Computed values

Task: estimate the DD-PBE0 on HSE06 geometries result for a pair made of F at an interstitial site and a Sc substitutional on Ga (F_i–Sc_Ga) in wurtzite gallium nitride [P63mc] (charge 0, spin 1/2, about Cs symmetry, nucleus: Sc with 1 F at 1.94 Å and 4 N at 2.04 to 2.46 Å, part of the defect, 3.12 Å from the atom with the most spin) (remark: this charge is never the stable one).
Answer: N↑ − N↓ in the atom's Voronoi cell -0.001 electrons

Task: estimate the DD-PBE0 on HSE06 geometries result for C on O's site next to C on O's site in alpha-Al2O3 [R-3c] (charge 0, spin 1, about C1 symmetry, nucleus: Al with 5 O at 1.86 to 2.06 Å, 3.28 Å from the atom with the most spin).
Answer: ²⁷Al quadrupolar coupling constant -5.10 MHz and N↑ − N↓ in the atom's Voronoi cell 0.058 electrons

Task: estimate the r²SCAN result for Ti_i migration in Nb4N3 [I4/mmm].
Answer: Q_Bader(Ti), lowest-energy state 0.87 e, local magnetic moment on Ti in the most stable configuration 0 μ_B, relaxation volume in the lowest-energy state 15.9 Å³, minimum Ti-N distance in the ground state 2.18 Å and minimum Ti-Nb distance in the ground state 2.29 Å

Q: What does r²SCAN give for an Ni-atom interstitial in amorphous SiCN:H film material with hydrogen concentration of 21 at.% (charge state +3, EF at midgap, averaged over the lowest-energy site of each cell) (remark: not checked against measurements; the glass is a bond-switching model; the guest binds to a flaw of the glass in some cells; the glass settled further in some cells; charge or spin leaves the guest in some cells)?
A: The solution energy with respect to elemental bulk Ni is 3.94 eV and the dissolution energy with respect to a free Ni atom is -0.65 eV.

Q: What does r2SCAN+rVV10 give for a gain peak (mostly the antisymmetric N-C stretch of CH2 bonded to C and N) in the infrared difference spectrum (after less before, reacting groups only, field normal to the surface, 20 cm-1 line width) of the step O-H* + SiMe3(NC4H8) → O-SiMe2(NC4H8)* + CH4 on amorphous SiO2 surface with 4.1 OH groups per nm² (cell area 1.5 nm²) (remark: not checked against measurements; one small patch, and a learned potential made the glass; the product may have lower forms)?
A: The integrated absorption intensity A gained per cell, as for one IR line of equal height is 27 km/mol.

Q: What does r2SCAN+rVV10 give for cubic zinc-blende AlN with 12.5% of the cations substituted by Zn and 12.5% by Sn (relaxed lattice parameters and positions (zero stress), one Al36Zn6Sn6N48 SQS, no configurational averaging)?
A: The average Bader charge of Al is 2.49 e, the average Bader charge of Sn is 2.00 e, the average Bader charge of Zn is 1.08 e and the average Bader charge of N is -2.25 e.

Task: estimate the r²SCAN result for O_i migration in MoSi2 (molybdenum disilicide) [I4/mmm] ((001) in-plane diffusion, highest-lying saddle configuration, oxygen neighboured by 2 Si and 1 Mo) (remark: rough, from a coarse k-mesh).
Answer: V_rel 11.1 Å³

Task: estimate the r²SCAN result for an O atom (bonded to 2 Ga and 1 Zn; 2.91 Å from the defect) at interstitial H (charge +1; as a hydroxyl; nearest metals Zn at 2.3 Å, Zn at 2.5 Å, Ga at 2.6 Å, Zn at 2.8 Å and Ga at 2.9 Å) in amorphous ternary oxide containing gallium and zinc in a mole ratio of 1 to 2 (remark: such values missed their lab check; a learned potential made the glass; includes a lasting rearrangement of the glass).
Answer: ¹⁷O NMR quadrupolar coupling parameter C_Q 4.62 MHz and quadrupolar asymmetry parameter ηQ 0.21

Task: estimate the PBEsol with a finer k-mesh on r2SCAN+rVV10 geometries result for a wurtzite Al0.86B0.14N(0001) capacitor with short-circuited W(111) electrodes (thickness 8 cation layers, zigzag-chain ordering of the minority cation, bcc-W strained to the film's in-plane lattice, single domain, abrupt interfaces) (remark: the same calculation in r2SCAN+rVV10 missed its lab check; includes any change in the interface's bonding).
Answer: change in electron barrier height on polarisation reversal (pointing away from the electrode minus towards it) 0.62 eV

Task: estimate the LDA on r2SCAN+rVV10 geometries result for a shorted capacitor of polar (Pca21) ZrO2 (001) between Mo(110) electrodes (8 cation planes thick, bcc Mo strained to fit the film, abrupt single-domain model, polarization counted from cubic fluorite, with 1/2 O removed for each outermost cation at its top interface, polarized away from the top interface) (remark: not checked against measurements; includes any change in the interface's reconstruction).
Answer: relative formation energy ΔEf (stoichiometric interface as zero, O2 reservoir at 0 K, uncorrected) 4.73 eV per O removed

Q: What does r2SCAN+rVV10//rev-vdW-DF2 give for the reaction Ni(iPr-dad)* → Ni* + iPr-dad* on Al-terminated Ni2Al3(10-11) (iPr-dad: 1,4-diisopropyl-1,4-diazabutadiene) (remark: this method puts whole depositions too far uphill; the surface itself rearranges)?
A: The energy change of the surface reaction, each species adsorbed on its own is 0.03 eV.

Task: estimate the r²SCAN result for a Ga atom (bonded to 4 O; 3.61 Å from the defect) at an O vacancy (charge 0; the missing O was bonded to 4 Zn; nearest metals Zn at 1.5 Å, Zn at 1.7 Å, Zn at 2.4 Å, Zn at 2.9 Å and Zn at 3.0 Å) in amorphous ternary oxide containing gallium and zinc in a mole ratio of 1 to 5 (remark: such values missed their lab check; a learned potential made the glass; includes a lasting rearrangement of the glass).
Answer: ⁷¹Ga C_Q 12.7 MHz and quadrupolar asymmetry parameter ηQ 0.47